Computed values

transition-state theory with Eckart tunneling on PW6B95-D3(BJ)//ωB97X-D3(BJ) run on the gas-phase insertion MoHCp(CO)3 + SiH2 → Mo(SiH3)Cp(CO)3 (remark: the same calculation in ωB97M-V missed its lab check on rates; a lower saddle may exist; one step's saddle wasn't found in DFT; overstated, as the saddle lies below the reactants; may be far slower at low pressure) finished: log10 k at 100 °C (high-pressure limit, k in cm³ molecule⁻¹ s⁻¹) = -9.4, log10 k at 200 °C (high-pressure limit, k in cm³ molecule⁻¹ s⁻¹) = -9.3, log10 k at 300 °C (high-pressure limit, k in cm³ molecule⁻¹ s⁻¹) = -9.3, log10 k at 400 °C (high-pressure limit, k in cm³ molecule⁻¹ s⁻¹) = -9.3
transition-state theory with Eckart tunneling on r2SCAN-D4//ωB97X-D3(BJ) run on gas-phase protolysis MoH2Cp2 + HN(CH3)2 → MoH(N(CH3)2)Cp2 + H2 (remark: the same calculation in ωB97M-V missed its lab check on rates) finished: log10 k at 100 °C (high-pressure limit, k in cm³ molecule⁻¹ s⁻¹) = -51.7, log10 k at 200 °C (high-pressure limit, k in cm³ molecule⁻¹ s⁻¹) = -43.9, log10 k at 300 °C (high-pressure limit, k in cm³ molecule⁻¹ s⁻¹) = -38.8, log10 k at 400 °C (high-pressure limit, k in cm³ molecule⁻¹ s⁻¹) = -35.2
transition-state theory with Eckart tunneling on PBE0-D3(BJ)//ωB97X-D3(BJ) run on formation of Ta(CH3)3Cl and GeH3Cl from Ta(CH3)3Cl2 and GeH3 via gas-phase abstraction (remark: not checked against measurements; a structure keeps a stray imaginary mode; strong spin-orbit coupling is left out) finished: log10 k at 100 °C (high-pressure limit, k in cm³ molecule⁻¹ s⁻¹) = -17.5, log10 k at 200 °C (high-pressure limit, k in cm³ molecule⁻¹ s⁻¹) = -16.7, log10 k at 300 °C (high-pressure limit, k in cm³ molecule⁻¹ s⁻¹) = -16.1, log10 k at 400 °C (high-pressure limit, k in cm³ molecule⁻¹ s⁻¹) = -15.7
transition-state theory with Eckart tunneling on PBE0-D3(BJ)//ωB97X-D3(BJ) run on gas-phase reaction WO(CH3O)2Cl2 + CH3OH → WO(CH3O)3Cl + HCl (remark: the same calculation in ωB97M-V missed its lab check on rates; overstated, as the saddle lies below the reactants) finished: log10 k at 100 °C (high-pressure limit, k in cm³ molecule⁻¹ s⁻¹) = -13.6, log10 k at 200 °C (high-pressure limit, k in cm³ molecule⁻¹ s⁻¹) = -13.8, log10 k at 300 °C (high-pressure limit, k in cm³ molecule⁻¹ s⁻¹) = -13.9, log10 k at 400 °C (high-pressure limit, k in cm³ molecule⁻¹ s⁻¹) = -13.9
transition-state theory with Eckart tunneling on CCSD(T)//ωB97X-D3(BJ) run on reaction CpIn(g) + HI(g) → InI(g) + C5H6(g) (remark: the same calculation in ωB97M-V missed its lab check on rates; its basis overbinds saddles with such heavy atoms, so the barrier is probably too low) finished: log10 k at 100 °C (high-pressure limit, k in cm³ molecule⁻¹ s⁻¹) = -18.6, log10 k at 200 °C (high-pressure limit, k in cm³ molecule⁻¹ s⁻¹) = -17.4, log10 k at 300 °C (high-pressure limit, k in cm³ molecule⁻¹ s⁻¹) = -16.6, log10 k at 400 °C (high-pressure limit, k in cm³ molecule⁻¹ s⁻¹) = -16.0
transition-state theory with Eckart tunneling on PBE0-D3(BJ)//ωB97X-D3(BJ) run on the gas-phase insertion Pt(CH3)3Cp + SiHCl → Pt(SiHClCH3)(CH3)2Cp (remark: the same calculation in ωB97M-V missed its lab check on rates; may be far slower at low pressure; another path may be far faster) finished: log10 k at 100 °C (high-pressure limit, k in cm³ molecule⁻¹ s⁻¹) = -16.5, log10 k at 200 °C (high-pressure limit, k in cm³ molecule⁻¹ s⁻¹) = -16.4, log10 k at 300 °C (high-pressure limit, k in cm³ molecule⁻¹ s⁻¹) = -16.2, log10 k at 400 °C (high-pressure limit, k in cm³ molecule⁻¹ s⁻¹) = -16.1
transition-state theory with Eckart tunneling on CCSD(T)//ωB97X-D3(BJ) run on metathesis reaction PtCl2(CO)2 + GeH4 → PtHCl(CO)2 + GeH3Cl in the gas phase (remark: not checked against measurements; its basis overbinds saddles with such heavy atoms, so the barrier is probably too low) finished: log10 k at 100 °C (high-pressure limit, k in cm³ molecule⁻¹ s⁻¹) = -27.5, log10 k at 200 °C (high-pressure limit, k in cm³ molecule⁻¹ s⁻¹) = -24.5, log10 k at 300 °C (high-pressure limit, k in cm³ molecule⁻¹ s⁻¹) = -22.6, log10 k at 400 °C (high-pressure limit, k in cm³ molecule⁻¹ s⁻¹) = -21.2
transition-state theory with Eckart tunneling on ωB97M-V//ωB97X-D3(BJ) run on the gas-phase reaction HfCp2Cl2 + cyclo[CH2SiH2CH2SiH2] → Hf(CH2SiH2CH2SiH2(cyclo[CHCHCHCHCH]))CpCl2, second reactant: a molecular model of a carbosilane ring of two Si; surface modeled: a low-k organosilicate (remark: not checked against measurements; another of the model's groups binds in the highest saddle, which may lie too low) finished: log10 k at 100 °C (high-pressure limit, k in cm³ molecule⁻¹ s⁻¹) = -45.6, log10 k at 200 °C (high-pressure limit, k in cm³ molecule⁻¹ s⁻¹) = -39.4, log10 k at 300 °C (high-pressure limit, k in cm³ molecule⁻¹ s⁻¹) = -35.3, log10 k at 400 °C (high-pressure limit, k in cm³ molecule⁻¹ s⁻¹) = -32.4
transition-state theory with Eckart tunneling on r2SCAN-D4//ωB97X-D3(BJ) run on gas-phase abstraction Ru(C6H6)(chd) + Br → Ru(cyclo[CH2CHCHCHCHCH])(C6H6) + HBr, chd: 1,3-cyclohexadiene (remark: not checked against measurements; overstated, as the saddle lies below the reactants; the pair may be trapped as a complex) finished: log10 k at 100 °C (high-pressure limit, k in cm³ molecule⁻¹ s⁻¹) = -9.5, log10 k at 200 °C (high-pressure limit, k in cm³ molecule⁻¹ s⁻¹) = -9.5, log10 k at 300 °C (high-pressure limit, k in cm³ molecule⁻¹ s⁻¹) = -9.5, log10 k at 400 °C (high-pressure limit, k in cm³ molecule⁻¹ s⁻¹) = -9.4
transition-state theory with Eckart tunneling on ωB97M-V//ωB97X-D3(BJ) run on gas-phase protolysis MoH2(EtCp)2 + N2H4 → MoH(NH2NH)(EtCp)2 + H2 (remark: this method missed its lab check on rates) finished: log10 k at 100 °C (high-pressure limit, k in cm³ molecule⁻¹ s⁻¹) = -49.8, log10 k at 200 °C (high-pressure limit, k in cm³ molecule⁻¹ s⁻¹) = -42.5, log10 k at 300 °C (high-pressure limit, k in cm³ molecule⁻¹ s⁻¹) = -37.6, log10 k at 400 °C (high-pressure limit, k in cm³ molecule⁻¹ s⁻¹) = -34.2
transition-state theory with Eckart tunneling on r2SCAN-D4//ωB97X-D3(BJ) run on gas-phase oxidative addition Pt(CH3)2(cod) + SiH2Cl2 → Pt(SiH2Cl)(CH3)2(cod)Cl, cod: 1,5-cyclooctadiene (remark: the same calculation in ωB97M-V missed its lab check on rates; part of the path wasn't followed, so the barrier may be higher; may be far slower at low pressure) finished: log10 k at 100 °C (high-pressure limit, k in cm³ molecule⁻¹ s⁻¹) = -28.4, log10 k at 200 °C (high-pressure limit, k in cm³ molecule⁻¹ s⁻¹) = -25.6, log10 k at 300 °C (high-pressure limit, k in cm³ molecule⁻¹ s⁻¹) = -23.8, log10 k at 400 °C (high-pressure limit, k in cm³ molecule⁻¹ s⁻¹) = -22.5
transition-state theory with Eckart tunneling on r2SCAN-D4//ωB97X-D3(BJ) run on gas-phase silyl-transfer reaction Ta((CH3)3CN)(N(CH3)2)3 + SiH2Cl2 ⟶ Ta((CH3)3CN)(N(CH3)2)2(SiHCl2) + HN(CH3)2 (remark: not checked against measurements) finished: log10 k at 100 °C (high-pressure limit, k in cm³ molecule⁻¹ s⁻¹) = -26.3, log10 k at 200 °C (high-pressure limit, k in cm³ molecule⁻¹ s⁻¹) = -24.0, log10 k at 300 °C (high-pressure limit, k in cm³ molecule⁻¹ s⁻¹) = -22.5, log10 k at 400 °C (high-pressure limit, k in cm³ molecule⁻¹ s⁻¹) = -21.4
transition-state theory with Eckart tunneling on CCSD(T)//ωB97X-D3(BJ) run on gas-phase reaction BCl3 + CH3C(O)OH → BCl2OC(CH3)(O) + HCl (remark: the same calculation in ωB97M-V missed its lab check on rates; overstated, as the saddle lies below the reactants) finished: log10 k at 100 °C (high-pressure limit, k in cm³ molecule⁻¹ s⁻¹) = -13.3, log10 k at 200 °C (high-pressure limit, k in cm³ molecule⁻¹ s⁻¹) = -13.6, log10 k at 300 °C (high-pressure limit, k in cm³ molecule⁻¹ s⁻¹) = -13.7, log10 k at 400 °C (high-pressure limit, k in cm³ molecule⁻¹ s⁻¹) = -13.8
transition-state theory with Eckart tunneling on r2SCAN-D4//ωB97X-D3(BJ) run on gas-phase reaction Ru(CH2CHCHCH2)(C6H5C2H5) + NH2 ⟶ Ru(cyclo[C(CHCH3)CHCHCHCHCH])(CH2CHCHCH2) + NH3, an abstraction, PhEt: ethylbenzene (remark: not checked against measurements) finished: log10 k at 100 °C (high-pressure limit, k in cm³ molecule⁻¹ s⁻¹) = -13.6, log10 k at 200 °C (high-pressure limit, k in cm³ molecule⁻¹ s⁻¹) = -13.5, log10 k at 300 °C (high-pressure limit, k in cm³ molecule⁻¹ s⁻¹) = -13.5, log10 k at 400 °C (high-pressure limit, k in cm³ molecule⁻¹ s⁻¹) = -13.4
transition-state theory with Eckart tunneling on ωB97M-V//ωB97X-D3(BJ) run on gas-phase abstraction step Cu(iPr-AMD) + O → Cu(CH3CH(CH3)NC(CH2)NCH(CH3)CH3) + OH, iPr-amd: N,N'-diisopropylacetamidinate (remark: not checked against measurements; in ωB97M-V at 300 °C it's limited by collisions, so only an upper bound; overstated, as the saddle lies below the reactants; the pair may be trapped as a complex) finished: log10 k at 100 °C (high-pressure limit, k in cm³ molecule⁻¹ s⁻¹) = -9.2, log10 k at 200 °C (high-pressure limit, k in cm³ molecule⁻¹ s⁻¹) = -9.2, log10 k at 300 °C (high-pressure limit, k in cm³ molecule⁻¹ s⁻¹) = -9.1, log10 k at 400 °C (high-pressure limit, k in cm³ molecule⁻¹ s⁻¹) = -9.1
transition-state theory with Eckart tunneling on r2SCAN-D4//ωB97X-D3(BJ) run on metathesis reaction TaH2(CH3O)3 + AlH3 → TaH3(CH3O)2 + AlH2(CH3O) in the gas phase (remark: not checked against measurements; in ωB97M-V at 300 °C it's limited by collisions, so only an upper bound; overstated, as the saddle lies below the reactants; the pair may be trapped as a complex) finished: log10 k at 100 °C (high-pressure limit, k in cm³ molecule⁻¹ s⁻¹) = -10.3, log10 k at 200 °C (high-pressure limit, k in cm³ molecule⁻¹ s⁻¹) = -9.9, log10 k at 300 °C (high-pressure limit, k in cm³ molecule⁻¹ s⁻¹) = -9.6, log10 k at 400 °C (high-pressure limit, k in cm³ molecule⁻¹ s⁻¹) = -9.5
transition-state theory with Eckart tunneling on PBE0-D3(BJ)//ωB97X-D3(BJ) run on gas-phase reaction MoH2Cp2 + Si(OCH3)(OSiH3)3 → MoH2(CH3O)Cp + Si(OSiH3)3(cyclo[CHCHCHCHCH]), second reactant: a molecular model of a methoxy group; surface modeled: silica (remark: not checked against measurements) finished: log10 k at 100 °C (high-pressure limit, k in cm³ molecule⁻¹ s⁻¹) = -47.0, log10 k at 200 °C (high-pressure limit, k in cm³ molecule⁻¹ s⁻¹) = -40.8, log10 k at 300 °C (high-pressure limit, k in cm³ molecule⁻¹ s⁻¹) = -36.7, log10 k at 400 °C (high-pressure limit, k in cm³ molecule⁻¹ s⁻¹) = -33.8
transition-state theory with Eckart tunneling on PBE0-D3(BJ)//ωB97X-D3(BJ) run on gas-phase abstraction W((CH3)3CN)2(N(CH3)2)2 + H → W((CH3)3CN)2(CH3NCH2)(N(CH3)2) + H2 (remark: not checked against measurements) finished: log10 k at 100 °C (high-pressure limit, k in cm³ molecule⁻¹ s⁻¹) = -10.8, log10 k at 200 °C (high-pressure limit, k in cm³ molecule⁻¹ s⁻¹) = -10.7, log10 k at 300 °C (high-pressure limit, k in cm³ molecule⁻¹ s⁻¹) = -10.6, log10 k at 400 °C (high-pressure limit, k in cm³ molecule⁻¹ s⁻¹) = -10.5
transition-state theory with Eckart tunneling on CCSD(T)//ωB97X-D3(BJ) run on the gas-phase protolysis Zr(OH)F3 + H2O → Zr(OH)2F2 + HF (remark: the same calculation in ωB97M-V missed its lab check on rates; its basis overbinds saddles with such heavy atoms, so the barrier is probably too low) finished: log10 k at 100 °C (high-pressure limit, k in cm³ molecule⁻¹ s⁻¹) = -15.1, log10 k at 200 °C (high-pressure limit, k in cm³ molecule⁻¹ s⁻¹) = -14.1, log10 k at 300 °C (high-pressure limit, k in cm³ molecule⁻¹ s⁻¹) = -13.8, log10 k at 400 °C (high-pressure limit, k in cm³ molecule⁻¹ s⁻¹) = -13.5
transition-state theory with Eckart tunneling on PW6B95-D3(BJ)//ωB97X-D3(BJ) run on gas-phase reaction GaH(C2H5)2 + H2 → GaH2(C2H5) + C2H6 (remark: the same calculation in ωB97M-V missed its lab check on rates) finished: log10 k at 100 °C (high-pressure limit, k in cm³ molecule⁻¹ s⁻¹) = -29.3, log10 k at 200 °C (high-pressure limit, k in cm³ molecule⁻¹ s⁻¹) = -25.9, log10 k at 300 °C (high-pressure limit, k in cm³ molecule⁻¹ s⁻¹) = -23.6, log10 k at 400 °C (high-pressure limit, k in cm³ molecule⁻¹ s⁻¹) = -21.9
transition-state theory with Eckart tunneling on PW6B95-D3(BJ)//ωB97X-D3(BJ) run on Ru(CO)3 + GeH4 → RuH(GeH3)(CO)3 (gas phase, oxidative addition) (remark: the same calculation in ωB97M-V missed its lab check on rates; in ωB97M-V at 300 °C it's limited by collisions, so only an upper bound; overstated, as the saddle lies below the reactants; may be far slower at low pressure) finished: log10 k at 100 °C (high-pressure limit, k in cm³ molecule⁻¹ s⁻¹) = -9.5, log10 k at 200 °C (high-pressure limit, k in cm³ molecule⁻¹ s⁻¹) = -9.5, log10 k at 300 °C (high-pressure limit, k in cm³ molecule⁻¹ s⁻¹) = -9.4, log10 k at 400 °C (high-pressure limit, k in cm³ molecule⁻¹ s⁻¹) = -9.4
transition-state theory with Eckart tunneling on ωB97M-V//ωB97X-D3(BJ) run on metathesis reaction Rh(CH2CHCH2)3 + GeH4 → RhH(CH2CHCH2)2 + GeH3CH2CHCH2 in the gas phase (remark: not checked against measurements; part of the path wasn't followed, so the barrier may be higher) finished: log10 k at 100 °C (high-pressure limit, k in cm³ molecule⁻¹ s⁻¹) = -27.3, log10 k at 200 °C (high-pressure limit, k in cm³ molecule⁻¹ s⁻¹) = -24.5, log10 k at 300 °C (high-pressure limit, k in cm³ molecule⁻¹ s⁻¹) = -22.6, log10 k at 400 °C (high-pressure limit, k in cm³ molecule⁻¹ s⁻¹) = -21.3
transition-state theory with Eckart tunneling on PW6B95-D3(BJ)//ωB97X-D3(BJ) run on gas-phase ligand exchange In(CH3)3 + Si(CH3)3(N(CH3)2) → In(N(CH3)2)(CH3)2 + Si(CH3)4 (remark: not checked against measurements) finished: log10 k at 100 °C (high-pressure limit, k in cm³ molecule⁻¹ s⁻¹) = -35.1, log10 k at 200 °C (high-pressure limit, k in cm³ molecule⁻¹ s⁻¹) = -31.4, log10 k at 300 °C (high-pressure limit, k in cm³ molecule⁻¹ s⁻¹) = -29.0, log10 k at 400 °C (high-pressure limit, k in cm³ molecule⁻¹ s⁻¹) = -27.3
transition-state theory with Eckart tunneling on r2SCAN-D4//ωB97X-D3(BJ) run on the gas-phase protolysis Hf(NH2)I3 + NH3 → Hf(NH2)2I2 + HI (remark: the same calculation in ωB97M-V missed its lab check on rates) finished: log10 k at 100 °C (high-pressure limit, k in cm³ molecule⁻¹ s⁻¹) = -22.7, log10 k at 200 °C (high-pressure limit, k in cm³ molecule⁻¹ s⁻¹) = -20.9, log10 k at 300 °C (high-pressure limit, k in cm³ molecule⁻¹ s⁻¹) = -19.7, log10 k at 400 °C (high-pressure limit, k in cm³ molecule⁻¹ s⁻¹) = -18.8
transition-state theory with Eckart tunneling on CCSD(T)//ωB97X-D3(BJ) run on gas-phase reaction SiCl2(CH3)2 + HCl → SiCl3CH3 + CH4 (remark: the same calculation in ωB97M-V missed its lab check on rates) finished: log10 k at 100 °C (high-pressure limit, k in cm³ molecule⁻¹ s⁻¹) = -41.3, log10 k at 200 °C (high-pressure limit, k in cm³ molecule⁻¹ s⁻¹) = -35.4, log10 k at 300 °C (high-pressure limit, k in cm³ molecule⁻¹ s⁻¹) = -31.5, log10 k at 400 °C (high-pressure limit, k in cm³ molecule⁻¹ s⁻¹) = -28.8
transition-state theory with Eckart tunneling on ωB97M-V//ωB97X-D3(BJ) run on gas-phase reaction AlH(CH3)2 + CH3CH2OH → Al(CH3CH2O)(CH3)2 + H2 (remark: this method missed its lab check on rates; overstated, as the saddle lies below the reactants) finished: log10 k at 100 °C (high-pressure limit, k in cm³ molecule⁻¹ s⁻¹) = -10.5, log10 k at 200 °C (high-pressure limit, k in cm³ molecule⁻¹ s⁻¹) = -11.4, log10 k at 300 °C (high-pressure limit, k in cm³ molecule⁻¹ s⁻¹) = -11.9, log10 k at 400 °C (high-pressure limit, k in cm³ molecule⁻¹ s⁻¹) = -12.3
transition-state theory with Eckart tunneling on r2SCAN-D4//ωB97X-D3(BJ) run on the gas-phase ligand exchange Rh(MeCp)(chd) + AlCl3 → Rh(chd)Cl + Al(MeCp)Cl2, chd: 1,3-cyclohexadiene (remark: not checked against measurements; in ωB97M-V at 300 °C it's limited by the products' separation, so only an upper bound; one step's saddle wasn't found in DFT; overstated, as the saddle lies below the reactants) finished: log10 k at 100 °C (high-pressure limit, k in cm³ molecule⁻¹ s⁻¹) = -26.8, log10 k at 200 °C (high-pressure limit, k in cm³ molecule⁻¹ s⁻¹) = -22.9, log10 k at 300 °C (high-pressure limit, k in cm³ molecule⁻¹ s⁻¹) = -20.4, log10 k at 400 °C (high-pressure limit, k in cm³ molecule⁻¹ s⁻¹) = -18.6
transition-state theory with Eckart tunneling on CCSD(T)//ωB97X-D3(BJ) run on gas-phase reaction WCl6 + PH3 → W(PH2)Cl5 + HCl (remark: the same calculation in ωB97M-V missed its lab check on rates; its basis overbinds saddles with such heavy atoms, so the barrier is probably too low) finished: log10 k at 100 °C (high-pressure limit, k in cm³ molecule⁻¹ s⁻¹) = -30.2, log10 k at 200 °C (high-pressure limit, k in cm³ molecule⁻¹ s⁻¹) = -26.6, log10 k at 300 °C (high-pressure limit, k in cm³ molecule⁻¹ s⁻¹) = -24.1, log10 k at 400 °C (high-pressure limit, k in cm³ molecule⁻¹ s⁻¹) = -22.3
transition-state theory with Eckart tunneling on ωB97M-V//ωB97X-D3(BJ) run on gas-phase protolysis Sc(acac)3 + HCl → Sc(acac)2Cl + Hacac, Hacac: acetylacetone (enol), acac: acetylacetonate (remark: this method missed its lab check on rates) finished: log10 k at 100 °C (high-pressure limit, k in cm³ molecule⁻¹ s⁻¹) = -15.2, log10 k at 200 °C (high-pressure limit, k in cm³ molecule⁻¹ s⁻¹) = -15.0, log10 k at 300 °C (high-pressure limit, k in cm³ molecule⁻¹ s⁻¹) = -14.9, log10 k at 400 °C (high-pressure limit, k in cm³ molecule⁻¹ s⁻¹) = -14.7
transition-state theory with Eckart tunneling on PBE0-D3(BJ)//ωB97X-D3(BJ) run on formation of Ir(CO)3 and CH3Cl from IrCl(CO)3 and CH3 via gas-phase abstraction (remark: not checked against measurements; strong spin-orbit coupling is left out) finished: log10 k at 100 °C (high-pressure limit, k in cm³ molecule⁻¹ s⁻¹) = -20.5, log10 k at 200 °C (high-pressure limit, k in cm³ molecule⁻¹ s⁻¹) = -18.8, log10 k at 300 °C (high-pressure limit, k in cm³ molecule⁻¹ s⁻¹) = -17.6, log10 k at 400 °C (high-pressure limit, k in cm³ molecule⁻¹ s⁻¹) = -16.8
transition-state theory with Eckart tunneling on PW6B95-D3(BJ)//ωB97X-D3(BJ) (ωB97X-V for some structures) run on insertion reaction RuOF4 + SiF2 → RuO(SiF3)F3 in the gas phase (remark: the same calculation in ωB97M-V missed its lab check on rates; overstated, as the saddle lies below the reactants; may be far slower at low pressure) finished: log10 k at 100 °C (high-pressure limit, k in cm³ molecule⁻¹ s⁻¹) = -13.6, log10 k at 200 °C (high-pressure limit, k in cm³ molecule⁻¹ s⁻¹) = -13.7, log10 k at 300 °C (high-pressure limit, k in cm³ molecule⁻¹ s⁻¹) = -13.7, log10 k at 400 °C (high-pressure limit, k in cm³ molecule⁻¹ s⁻¹) = -13.8
transition-state theory with Eckart tunneling on PW6B95-D3(BJ)//ωB97X-D3(BJ) run on the gas-phase abstraction Pt(MeCp)(CH3)3 + CF3 → Pt(MeCp)(CH2)(CH3)2 + CHF3 (remark: not checked against measurements) finished: log10 k at 100 °C (high-pressure limit, k in cm³ molecule⁻¹ s⁻¹) = -16.6, log10 k at 200 °C (high-pressure limit, k in cm³ molecule⁻¹ s⁻¹) = -16.3, log10 k at 300 °C (high-pressure limit, k in cm³ molecule⁻¹ s⁻¹) = -16.0, log10 k at 400 °C (high-pressure limit, k in cm³ molecule⁻¹ s⁻¹) = -15.8